Calculated properties

## Si dangling bond (backed by three C) with added SH near the interface of Al2O3 on 4H-SiC(0001), depth 0.9 Å in the 4H-SiC, Al2O3 on Si-face (0001), interface 1
HSE06 results
remark: one site in one model; the site was built around H, so may be tight; a lower structure may be missing; the passivant also bonds to other atoms; a nearby site is lower; a lower state of another sort isn't counted; its depth differs with its charge; not checked against measurements
Eb (positive if bound) relative to an isolated SH radical at fixed charge 0: 1.30 eV
binding energy (positive if bound) relative to a free SH radical (Fermi level at mid-gap of 4H-SiC): 1.22 eV
binding energy (positive if bound) relative to a free SH radical (Fermi level at the CBM of 4H-SiC): 0.69 eV

## amorphous Ga-Zn mixed oxide with a molar Ga-to-Zn ratio of 1:5, O atom (bonded to 4 Zn; 3.70 Å from the defect) at an O vacancy holding two H (charge +2; as one H on metal and a hydroxyl; the missing O was bonded to 1 Ga and 3 Zn; nearest metals Ga at 1.7 Å, Zn at 2.1 Å, Zn at 2.1 Å, Zn at 2.3 Å and Zn at 3.4 Å)
LAK on r2SCAN geometries results
remark: such values missed their lab check; a learned potential made the glass; the sign means little, as η is near 1
NQCC C_Q for ¹⁷O: 1.28 MHz

## Ru deposition on an Ru(10-11) substrate by thermal ALD with sequential exposures to Ru(2,3-dimethyl-1,3-butadiene)(CO)3 and HCOOH, doses: 10 Pa for 2 s then 100 Pa for 10 s, with 5 s purges, dmbd: 2,3-dimethylbutadiene
a mean-field microkinetic model on RPBE//rev-vdW-DF2 (worse than guessing on published processes) results
remark: this model missed its lab check; the precursor already loosens a ligand as it lands; the model has no sink for the precursor's carbon, so any that stays limits growth; no growth of Ru, with solid C favoured; that may be false, as this functional puts deposition too far uphill
net number of Ru atoms deposited per unit area per cycle at 100 °C: 0.00 atoms/nm²
net number of Ru atoms deposited per unit area per cycle at 200 °C: 0.00 atoms/nm²
net number of Ru atoms deposited per unit area per cycle at 300 °C: 0.00 atoms/nm²

## gas-phase ligand exchange Pt(MeCp)(CH3)3 + SiH(CH3)3 → PtH(MeCp)(CH3)2 + Si(CH3)4
r2SCAN-D4//ωB97X-D3(BJ) results
remark: not checked against measurements
enthalpy change of the reaction at 298 K: -59.7 kJ/mol

## reaction Ir(acac)3* → Ir(acac)2* + acac* on Ir(211) precovered with 5.5 NH per nm², 1.82 nm² cell, acac: acetylacetonate
RPBE//rev-vdW-DF2 results
remark: the layer rearranges into a higher form than its reference, and a lower one may exist; the search may have missed a lower arrangement of the layer; DFT didn't follow the whole path
energy of the activated complex relative to the reactant in the gas phase: 4.12 eV

## amorphous Ga-Zn mixed oxide with a molar Ga-to-Zn ratio of 1:2, O atom (bonded to 1 Ga and 2 Zn; 2.94 Å from the defect) at an O vacancy holding one H (charge +1; as H on metal; the missing O was bonded to 1 Ga and 3 Zn; nearest metals Ga at 1.7 Å, Zn at 2.2 Å, Zn at 2.3 Å, Zn at 2.6 Å and Zn at 3.4 Å)
LAK on r2SCAN geometries results
remark: such values missed their lab check; a learned potential made the glass
NQCC C_Q for ¹⁷O: 4.37 MHz

## Al(CH3)2Cl* → Al(CH3)2* + Cl* on C-precovered, Al-terminated Al3Ta(110) (8.6 C/nm²), supercell area of 1.4 nm²
optB88-vdW//rev-vdW-DF2 results
remark: this method puts whole depositions too far uphill; the surface itself rearranges; an adsorbed state may be short-lived; it may split as it lands; the layer rearranges into a higher form than its reference, and a lower one may exist; the layer rearranges into a lower form than its reference; the layer has a lower arrangement that the search missed; may include a further rebuilding of the surface
ΔrE for separately adsorbed species: -0.57 eV

## C-type yttrium oxide, (Al_Y + Zr_Y) complex, ground-state configuration in each charge state
HSE06 results
remark: its two charges lie on unlike sites or axes; not checked against measurements
ε(+/0) − Ev: 5.05 eV
linear pressure coefficient of ε(+1/0) − E_VBM: 14 meV/GPa
shift per unit pressure of the (+1/0) trap depth measured from the conduction band edge, EC − ET: 15 meV/GPa

## molybdenum mononitride (MoN) (space group Pnma), K_Mo
RPBE on r2SCAN geometries results
remark: not checked against measurements; the perfect host can distort, which makes this less sure
solution energy of K relative to bulk K and bulk Mo: 4.27 eV

## zincblende gallium arsenide (space group F-43m), (O_As + v_As) complex, N↑ − N↓ equivalent to 1 μB at q = +1 and 0 μB at q = 0, higher-lying local minimum at q = +1
HSE06 results
remark: one charge is never the lowest (negative U); one vibration describes it poorly; from an extrapolated curve; such values missed their lab check
electron–phonon coupling strength (Huang–Rhys factor) in charge state +1, from the geometry of charge state 0: 47

## NH2/NH-terminated β-Si3N4(0001) (6.0 NH2 nm⁻², 6.0 NH nm⁻²), band of the N-H stretch of hydrogen-bonded NH2 bonded to Si (the higher in wavenumber of 2 such; one mode per cell) at the reacting site after the step N-HfCl(NH2)2* + NH3 → N-Hf(NH2)3* + HCl (earlier: HfCl4 binds at N-H and loses Cl as HCl, then NH3 replaces the grafted group's Cl with NH2, releasing HCl (twice)), 1.5 nm² surface cell
rev-vdW-DF2 results
remark: such values missed their lab check in r2SCAN+rVV10; the product may have lower forms
vibrational frequency in the harmonic approximation: 3222 cm^-1

## gaseous TeF5, name: tellurium pentafluoride
binary-encounter-Bethe (BEB) theory on G0W0 levels//ωB97X-D3(BJ) results
remark: this method missed its lab check
peak electron-impact TICS: 9.27 Å²

## a Si dangling bond (backed by two Si and one O) with added O near the interface of HfO2/SiO2 on Si(001), 0.5 Å into the Si from interface 4, the lower (001) face of Si against SiO2
HSE06 results
remark: one site in one model; the site was built around H, so may be tight; a lower structure may be missing; not checked against measurements
binding energy with respect to atomic O (positive = exothermic binding), q = 0 → 0: 5.40 eV

## bare tetragonal SrTiO3(001), TiO2-ended, ordered monolayer of the amine C8H19N (R-NH2 → RNH2*, R = octyl), molecules packed at 3.3 per nm², 1 to a cell
rev-vdW-DF2 results
remark: this kind of calculation missed its lab check; such changes were mostly too negative
Φ_coated − Φ_uncoated (step in E_vac at zero band bending): -2.14 eV

## gaseous GeF(OH), name: fluoro(hydroxo)germanium
binary-encounter-Bethe (BEB) theory on G0W0 levels//ωB97X-D3(BJ) results
remark: not checked against measurements
electron-impact TICS at 100 eV: 6.22 Å²
electron-impact TICS at 200 eV: 5.25 Å²
electron-impact TICS at 500 eV: 3.25 Å²
electron-impact TICS at 1000 eV: 2.01 Å²

## interstitial H near the interface of Al2O3 on cation-terminated In0.5Ga0.5As(001), 0.1 Å into the amorphous Al2O3 from interface 1, the upper cation-terminated (001) face of In0.5Ga0.5As against Al2O3, bonded to 1 O at charge +1, bonded to 1 O at charge -1
HSE06 results
remark: one site in one model; one charge is only metastable; the H stays a proton, with its electrons on the stack's own atoms; its depth differs with its charge; this method missed its lab check; includes rebonding
ΔQ (+1/-1): 18.0 amu^½ Å

## CrF3(01-12) surface at its five-coordinated site, reaction Cr* + F* + CH4(g) → Cr(CH3)* + HF(g) at a top Cr atom (originally bonded to 5 F), 1.27 nm² supercell
rev-vdW-DF2//r2SCAN+rVV10 results
remark: not checked against measurements; its electronic state is in doubt
ΔE of ligand uptake: 1.83 eV

## amorphous In-Ga-Zn oxide (In:Ga:Zn = 2:1:2), In atom (bonded to 5 O and 1 H; to 5 O without the defect; 2.15 Å from the defect) at an O vacancy with one H 3.5 Å away (charge -1; as H on metal; the missing O was bonded to 1 In, 1 Ga and 1 Zn; the metals nearest to the vacant site are Zn at 1.7 Å, In at 1.9 Å, In at 2.4 Å, Zn at 3.3 Å and In at 3.4 Å)
r²SCAN results
remark: not checked against measurements; a learned potential made the glass; it may ionize in a larger cell; metals trap two of the electrons, and in HSE06 such forms are almost never as stable as charge +1; without the cell's charged background, about 0.2 eV higher per unit of positive charge; with the core hole its sign may differ
initial-state chemical shift of the In 1s binding energy from its mean in the defect-free film: 0.10 eV
ΔEB(In 1s, initial state) with respect to the same site in the defect-free cell: 0.31 eV

## reaction Rh(MeCp)(chd)* → Rh(MeCp)* + chd* on Rh(211) precovered with 7.3 CO per nm², 1.78 nm² cell, chd: 1,3-cyclohexadiene
rev-vdW-DF2 results
remark: the saddle has no imaginary mode on a rigid slab; the layer rearranges into a higher form than its reference, and a lower one may exist; the saddle is mainly another motion than the bond's breaking
stretched Rh-C bond length in the TS geometry (bond breaking): 3.35 angstrom
net QTAIM charge on the adsorbate in the transition state: 0.37 e
zero-point energy correction to the forward activation energy: -0.09 eV

## gas-phase dissociative ionization e⁻ + Mg(NH2)(NHtBu) → Mg(NHtBu) + NH2⁺ + 2 e⁻
ωB97M-V//ωB97X-D3(BJ) results
remark: not checked against measurements
0 K thermochemical limit for the reaction: 14.81 eV

## amorphous In-Ga-Zn-O (In:Ga:Zn = 2:1:1), In atom (bonded to 5 O at 2.05 to 2.16 Å), defect-free, melt-quenched sample 8
HSE06 on r2SCAN geometries results
remark: such values missed their lab check, which had only other elements; a learned potential made the glass
¹¹⁵In quadrupole coupling C_Q (eQV_zz/h): 211 MHz

## near-interface W vacancy in the hBN/1L WSe2 heterostructure, z = 3.2 Å into the ML WSe2 from interface 2, site with 6 Se nearest neighbours
HSE06+D3(BJ) results
remark: one site in one model; the carrier is trapped on other atoms nearby
net spin magnetic moment in charge state -2: 2 μ_B
d(Se–Se), shortest across the vacancy in the -2 charge state: 3.23 angstrom
Hirshfeld spin on the main spin-bearing atom, W, q = -2: 0.38 μ_B

## the second intermediate in the aqueous cleavage of the Si-Si bond of SiH(SiH3)(OH)-SiH3 (a cluster model of silicon) by HF with H3O⁺, 3 further explicit waters, etchant at 1 mol/L, its parts already together, associative path; at this point: adduct
ωB97M-V/SMD//B3LYP-D4 results
Wiberg bond index of the Si–Si bond to the leaving group: 0.98
IAO atomic charge at the Si centre: 0.68 e
IAO charge on the leaving Si: 0.37 e
Wiberg bond index of the newly formed Si–F bond: 0.49

## surface-hydroxylated m-ZrO2(-111) (4.5 OH_br/nm²), adsorbed product of the step O-H* + O-Hf(NEtMe)3* → (O)2Hf(NEtMe)2* + HNEtMe (earlier: Hf(NEtMe)4 binds at O-H and loses NEtMe as HNEtMe), θ = 0.75 nm⁻²
r2SCAN on r2SCAN+rVV10 geometries results
remark: the product may have lower forms
vacuum-level shift upon adsorption (vs. the adsorbate-free surface): -0.08 eV